formula & case & method & remark & E_seg relative to a substitutional site in bulk CuAl2 (negative if bound) [eV] \\
\hline
Si substituting for Cu at the (211) twin boundary in θ-CuAl2 & Cu substitutional site, 0.7 Å off the boundary plane, 1 solute/0.74 nm² & DFT (r2SCAN) & not checked against measurements & -0.16 \\